At the GGA-PBEsol level, Sb substituting for Si in Hf<sub>3</sub>SiO<sub>8</sub> (#215) (1/4 substitution) shows a total magnetization of the cell of 1 μB and a largest single-site spin moment (m<sub>max</sub>) of 0.192 μB.
According to r²SCAN, vanadium substituting for W in rubidium indium tungsten oxide (RbInW<sub>2</sub>O<sub>8</sub>) (#164) (1/6 substitution) has a total magnetization of the cell of 1 μB and a largest single-site spin moment (m<sub>max</sub>) of 0.474 μB.